Computed values

Formula  Space group  Case  Functional  Lowest optical phonon at the zone centre (negative if imaginary) [cm⁻¹]
trigonal W<sub>2</sub>MoS<sub>6</sub>  #156  -  PET-MAD-S 1.6+D3(BJ) (machine-learned potential)  20.74
WZ AlAs  -  at the lattice parameters of GaAs  SevenNet-0 (machine-learned potential)  82.79
orthorhombic Ag<sub>4</sub>CuPdIn<sub>2</sub>  #25  -  SevenNet-0 (machine-learned potential)  43.35
ScInN2  P3m1  -  optB88-vdW  114.9